| formula | symmetry | system | functional | remark | result |
|---|---|---|---|---|---|
| cubic Laves phase HfV₂ | - | neutral vanadium-on-Hf antisite defect, 24-atom supercell, V-rich conditions | DFT (r2SCAN) | - | E_form 0.49 eV |
| cubic MnCr₂S₄ | Fd-3m, No. 227 | neutral Cr-on-Mn antisite defect, 28-atom host supercell, chemical potentials taken from the elemental phases | PET-OMat-S (machine-learned potential) | - | E_form 0.54 eV |
| AgAlTe2 | I-42d | Ge substituting for Al, 1 in 10 | DFT (LDA) | doubtful | substitution energy 1.66 eV |
| AlInGa2Sb4 | Pm | - | DFT-PBEsol | - | V/N 30.2 A^3/atom |
| TiNbSi2 | Immm | - | PET-MAD-S 1.6 (machine-learned potential) | - | V/N 15.1 A^3/atom |
| WS₂ | - | Te dopant on a S site in a sheet, site fraction 1/24 | DFT-PBEsol | - | unit cell dimension a 3.157 Å; thickness excluding van der Waals radii 3.592 Å; average of the 3 shortest interatomic distances from the doping site 2.708 Å; ΔA_atom/A_atom 0.707 % |
| rhombohedral YScIn₂N₄ | R-3m, No. 166 | (11-20) slab, 6.7 Å thin film | DFT (LDA) | - | IP 4.39 eV |
| K2Zn6O7 | P42/mnm | (100) surface, 10.8 Å film | DFT-PBEsol | - | E_vac − E_CBM 3.98 eV |